DFT results

| crystal | symmetry | system | theory | remark | result |
|---|---|---|---|---|---|
| Zr5Si2As | Fmmm | neutral interstitial N, 32-site supercell | LDA | - | average DOS within approximately ±0.4 eV of the Fermi level 0.732 states/eV per atom |
| phi-AgIn2 | - | Ga atom occupying an Ag lattice site, on 1 of 8 sublattice sites | r2SCAN | - | average DOS within approximately ±0.4 eV of the Fermi level 0.350 states/eV per atom |
| ScNi4Ga | F-43m | neutral Ni vacancy, 24-site supercell | HISS | - | average DOS within approximately ±0.4 eV of the Fermi level 0.428 states/eV per atom |
| Sr4Zn | I4/mmm | neutral O interstitial, 25-atom cell | r2SCAN | - | average DOS within approximately ±0.4 eV of the Fermi level 0.987 states/eV per atom |
| Yb9Si13Ge2 | P1 | close pair | PBEsol | - | average DOS within approximately ±0.4 eV of the Fermi level 3.248 states/eV per atom; pair binding energy (negative = bound) -0.141 eV |
| Sr5Pb3F | Fmmm | Sb substituting for Pb (9-fold site), 1 in 12 | r2SCAN | - | average DOS within approximately ±0.4 eV of the Fermi level 0.506 states/eV per atom |
| ZrTe3 | P21/m | S atom occupying a Te lattice site (site 1 of 3), on 1 of 24 sublattice sites | HSE06+D3(BJ) | - | average DOS within approximately ±0.4 eV of the Fermi level 0.193 states/eV per atom |
| Sc2BiO2 | I4/mmm | P atom occupying a Bi lattice site, on 1 of 5 sublattice sites | PBEsol | - | average DOS within approximately ±0.4 eV of the Fermi level 0.137 states/eV per atom |
| Co2PtCu4Al3 | P3m1 | - | r2SCAN+rVV10 | - | average DOS within approximately ±0.4 eV of the Fermi level 0.471 states/eV per atom; spin polarization around the Fermi energy -23.97 %; largest local magnetic moment (spin contribution) 1.830 Bohr magnetons |
| Ca2Pd3Ag | R-3m | - | HSE06 | - | average DOS within approximately ±0.4 eV of the Fermi level 0.312 states/eV per atom |
| AlB2-type TaB2 | - | - | HISS | - | average DOS within approximately ±0.4 eV of the Fermi level 0.281 states/eV per atom |
| MgScNi4 | F-43m | Zn atom occupying a Ni lattice site, on 1 of 16 sublattice sites | MS0 | - | average DOS within approximately ±0.4 eV of the Fermi level 0.701 states/eV per atom |
| Hf2Cr3Al | R-3m | - | HSE06 | - | average DOS within approximately ±0.4 eV of the Fermi level 0.723 states/eV per atom |
| cubic perovskite SrFeO3 | Pm-3m | - | r2SCAN+rVV10 | doubtful | average DOS within approximately ±0.4 eV of the Fermi level 0.154 states/eV per atom; spin polarization around the Fermi energy -0.93 % |
| Fe5GaP | P4/mmm | neutral Fe on the P site, 28-site supercell | PBEsol | - | average DOS within approximately ±0.4 eV of the Fermi level 0.825 states/eV per atom; spin polarization around the Fermi energy -34.77 %; total spin moment per cell 44.15 Bohr magnetons; largest local magnetic moment (spin contribution) 2.402 Bohr magnetons |
| Sr2PtZn7 | C222 | Au atom occupying a Zn lattice site (site 4 of 5), on 1 of 21 sublattice sites | HSE06 | - | average DOS within approximately ±0.4 eV of the Fermi level 0.391 states/eV per atom |
| HfTaS2Se2 | P3m1 | neutral S on the Se site (next to 3 Hf), 24-site supercell | rVV10 | - | average DOS within approximately ±0.4 eV of the Fermi level 0.372 states/eV per atom |
| Rh4NiSi2 | R-3m | - | MN12-L | - | average DOS within approximately ±0.4 eV of the Fermi level 0.634 states/eV per atom |
| TaNbPd | P4/nmm | neutral Nb on the Ta site, 24-site supercell | r2SCAN+SOC | - | average DOS within approximately ±0.4 eV of the Fermi level 0.743 states/eV per atom |
| PtPd3In4 | R3 | neutral Pt vacancy, 32-site supercell | r2SCAN+SOC | doubtful | average DOS within approximately ±0.4 eV of the Fermi level 0.293 states/eV per atom |
| SrZrPI | R3m | - | HSE06 | doubtful: the average over energy may be far from the value at the Fermi level itself, and can even change the other way | average DOS within approximately ±0.4 eV of the Fermi level 0.432 states/eV per atom |
| L12 NbRh3 | - | - | LDA | - | average DOS within approximately ±0.4 eV of the Fermi level 0.594 states/eV per atom |
| Sr2Fe3O3S2 | Pbam | N atom occupying a S lattice site, on 1 of 8 sublattice sites | PBEsol | - | average DOS within approximately ±0.4 eV of the Fermi level 0.543 states/eV per atom; spin polarization around the Fermi energy -46.94 %; total spin moment per cell 42.45 Bohr magnetons; largest local magnetic moment (spin contribution) 3.179 Bohr magnetons |
| YPd8Ga4 | C2/m | neutral Y on the Ga site, 26-site supercell | r2SCAN | - | average DOS within approximately ±0.4 eV of the Fermi level 0.366 states/eV per atom |
| Ti6FeIn2 | P-62m | W atom occupying a Ti lattice site (13-fold site), on 1 of 18 sublattice sites | r2SCAN-L | - | average DOS within approximately ±0.4 eV of the Fermi level 1.133 states/eV per atom |
| Ru9Ir7 | P3m1 | Au atom occupying a Ru lattice site (site 8 of 9), 11.1% Au-doped | LDA | - | average DOS within approximately ±0.4 eV of the Fermi level 0.918 states/eV per atom |
| IrAl3 | P63/mmc | Co atom occupying an Al lattice site (11-fold site), 1.85% Co-doped | HSE06 | - | average DOS within approximately ±0.4 eV of the Fermi level 0.105 states/eV per atom |
| Mg3RhZn8 | R3m | Sn atom occupying a Zn lattice site (site 3 of 4), 12.5% Sn-doped | HSE06 | doubtful | average DOS within approximately ±0.4 eV of the Fermi level 0.254 states/eV per atom |
| CuIn2S2Se2 | C2 | neutral Se vacancy, 35-site supercell | LDA | - | average DOS within approximately ±0.4 eV of the Fermi level 0.536 states/eV per atom |
| Ge4Si5C3 | P3m1 | neutral Si vacancy (site 2 of 5), 48-atom cell | HSE06 | - | average DOS within approximately ±0.4 eV of the Fermi level 0.127 states/eV per atom |
| VNi2Te3 | P21/m | - | r2SCAN+D3(BJ) | - | average DOS within approximately ±0.4 eV of the Fermi level 0.594 states/eV per atom |
| Mo3B2 | P4/mbm | Cu atom occupying a Mo lattice site (12-fold site), on 1 of 18 sublattice sites | SG4 | - | average DOS within approximately ±0.4 eV of the Fermi level 0.478 states/eV per atom |